Calculated properties

Crystal, Space group, Case, Functional, Result
Au3Cu, I4/mmm, -2.4% biaxial strain in the (100) plane, LDA, electronic DOS in a window of about ±0.2 eV centered on the Fermi energy 0.295 states/eV per atom; average Fermi velocity 10.78 10⁵ m/s
Ge4S3Se, "Pm, monoclinic", -, r2SCAN+rVV10, ΔE_f -0.30 eV/atom
barium cadmium bismuth fluoride BaCdBiF, "P4/nmm, tetragonal", -, HSE06, computed E_gap 0.80 eV
As2Mn3O2Sr2, "I-4m2, tetragonal", -, HSE06, computed E_gap 0.00 eV